Calculations on the reaction cyclo[CH2CHCHCHCHCH]* → C6H6* + H* on Si-terminated hexagonal MoSi2(10-11) with rev-vdW-DF2 (remark: not checked against measurements) yield a Δ_rE for separately adsorbed species of -0.34 eV.